Calculated properties

SCAN predicts that ordered Cd₀.₆Zn₀.₄S [R3m, #160] has a V/N of 22.8 Å^3/atom.
LDA predicts that Cu₂CoSnS₄ (copper cobalt tin sulfide) [I4̄2m, #121] (remark: not the ground state) has a calculated bandgap of 0.00 eV.
HSE06 gives CaYC4 [Cmmm] (+2% uniaxial strain along [001]) a lowest Γ-point phonon frequency excluding acoustic modes (imaginary reported as negative) of 98.05 cm^-1.
PBEsol predicts that KYIn₂Br₆ [R3, #146] has a V/N of 36.8 Å^3/atom.
SevenNet-l3i5 (machine-learned potential) gives YTa₂Si₂C [P4/mmm, #123] a B_0 of 131 GPa.
HSE06 gives ZrTiTa₄Mo₆ [C2/m, #12] (at 7.5 GPa) a calculated bandgap of 0.00 eV.
PBEsol predicts that Cs₂AuAs [Cmcm, #63] (under biaxial strain of -0.75% in the (001) plane) has an E(ε) − E(0) of 0.466 meV per atom and a mean in-plane stress (negative in compression) of -0.288 GPa.
HSE06 predicts that CaPdGa₂Ge [I4mm, #107] has a C33 of 159.4 GPa, a C44 of 37.87 GPa, a ν_VRH of 0.295, a longitudinal wave speed c_L in a polycrystal of 4.601 km/s, a polycrystalline shear wave velocity of 2.479 km/s and an elastic-constant Debye temperature T_D of 307.8 K.